formula	symmetry	method	result
NTa	No. 194	PET-OMAD-S (machine-learned potential)	c44 219.1 GPa; Poisson's ratio νH in the Hill approximation 0.242; aggregate compressional wave velocity VP 6.162 km s⁻¹; polycrystalline shear wave velocity 3.596 km s⁻¹; Debye temperature (elastic) 540.0 K
As5Ga6P	No. 156	PET-OMAD-S (machine-learned potential)	c44 33.15 GPa; Poisson's ratio νH in the Hill approximation 0.257; empirically estimated Vickers hardness 5.749 GPa; aggregate compressional wave velocity VP 4.770 km s⁻¹; polycrystalline shear wave velocity 2.726 km s⁻¹; Debye temperature (elastic) 320.6 K